DFT results

| compound | space group | functional | single-crystal elastic constant C11 [GPa] | single-crystal elastic constant C12 [GPa] | single-crystal elastic constant C13 [GPa] | single-crystal elastic constant C22 [GPa] | single-crystal elastic constant C23 [GPa] | single-crystal elastic constant C33 [GPa] |
|---|---|---|---|---|---|---|---|---|
| Mg8RuIr2 | Immm | DFT (r2SCAN) | 149 | 62.0 | 60.1 | 115 | 72.2 | 120 |